Q: What does r²SCAN give for MnP-type nickel monosilicide?
A: The longest distance from Si to its first shell of neighbours is 2.645 Å.

Task: estimate the PBEsol result for Ti3NbSi8 in Pmm2, no. 25.
Answer: longest distance from Si to its first shell of neighbours 3.090 Å

Q: What does PBEsol give for ordered Sn0.25Si0.75O2 in Immm, no. 71 (+3% equibiaxial strain in (010))?
A: The longest distance from Si to its first shell of neighbours is 2.046 Å.

Task: estimate the PBE result for open-framework Si (Si24) in Cmcm.
Answer: longest distance from Si to its first shell of neighbours 2.391 Å